DFT (r2SCAN) gives ordered Li₂Ba₀.₅Sr₀.₅ (No. 186) a net spin moment of 0.00 μ_B/atom.
hybrid DFT (HSE06) gives BaAl₂Te₄ (No. 125) a calculated Eg of 2.26 eV.